Simulation summary

At the r2SCAN-D4/SMD//B3LYP-D4 level, the aqueous Ge(SiH3)(OH)2-SiH3 + HF reaction (Ge–Si cleavage, SiGe cluster model) (with 6 extra explicit water molecules and 1 M etchant, via an associative route) (remark: this method missed its lab check) shows a Gibbs free energy of association of the separated reactants into the reactant complex at 25 °C of 8.5 kJ mol⁻¹, a relative Gibbs energy of TS1 (Ge-F formation, 25 °C, separated reactants taken as zero) of 44.1 kJ mol⁻¹, a G_rel of the 1st intermediate (adduct, T = 25 °C, referenced to separated reactants) of 35.9 kJ mol⁻¹, a relative free energy of TS2 at 25 °C (Ge-Si cleavage, separated reactants taken as zero) of 137.1 kJ mol⁻¹, a relative Gibbs energy ΔG of INT2 (bond cleaved, incoming group bound to the central atom, 25 °C, separated reactants as zero) of 129.0 kJ mol⁻¹ and a free energy of the third transition state (2 hydrogen transfers) relative to the isolated reactants at 25 °C of 128.7 kJ mol⁻¹. According to ωB97M-V/C-PCM//B3LYP-D4, the F⁻-induced scission of the Ge–O bond of GeF3-OSi(OH)3 (a model cluster for Ge silicate) in water (with 3 extra explicit water molecules and 1 M etchant, via an associative route) (remark: this method missed its lab check) has a Gibbs free energy of association of the separated reactants into the reactant complex at 25 °C of 11.3 kJ mol⁻¹, a G_rel of the 1st intermediate (adduct, T = 25 °C, referenced to separated reactants) of -88.8 kJ mol⁻¹, a Gibbs free energy of TS2 (Ge–O bond formation) relative to the separated reactants at 25 °C of -72.7 kJ mol⁻¹, a Gibbs energy ΔG of the 2nd intermediate (addition complex) relative to the infinitely separated reactants at 25 °C of -100.3 kJ mol⁻¹, a free energy of the third transition state (2 hydrogen transfers) relative to the isolated reactants at 25 °C of -63.9 kJ mol⁻¹ and a relative free energy ΔG of the adduct INT3 at 25 °C with the separated reactants as reference of -83.9 kJ mol⁻¹.